Simulation summary

- wurtzite SiC, wurtzite starting geometry: optB86b-vdW (remark: doubtful: it includes the strain energy of another functional's geometry) energy difference ΔE with respect to the R3m phase -775.7 meV/atom
- 4H-ZnS (P63mc): PBEsol energy difference ΔE with respect to the R3m phase -0.03 meV/atom